DFT results

Ba2SnTiO6 [Amm2, No. 38] (ε = +3% along [010], all other strain components zero) was studied in DFT (PBEsol), where its mean nearest-neighbor separation equals 2.130 angstrom, its d_min(Ba–first shell) equals 2.809 angstrom and its longest Ba–X distance (X = first-shell neighbor) equals 3.006 angstrom.

Sc2CS [R3m, No. 160] was studied in DFT-LDA (remark: doubtful), where its mean nearest-neighbor separation equals 2.177 angstrom, its cell parameter a equals 3.658 angstrom and its average distance from the Sc site to its first coordination shell equals 2.157 angstrom.

2H-WSe2 [P63/mmc] (+4.5% biaxial strain in the (0001) plane, other dimensions held) was studied in PBE+D3(BJ), where its mean nearest-neighbor separation equals 2.568 angstrom, its d_min(Se–first shell) equals 2.568 angstrom and its longest Se–X distance (X = first-shell neighbor) equals 2.568 angstrom.

A nanosheet of ReMoS4 was studied in DFT (PBE), where its mean nearest-neighbor separation equals 2.386 angstrom, its height difference Δz between the highest and lowest atoms equals 3.226 angstrom, its cell parameter a equals 3.110 angstrom, its unit cell dimension b equals 11.41 angstrom and its mean Re-site bond distance (CN = 6) equals 2.404 angstrom.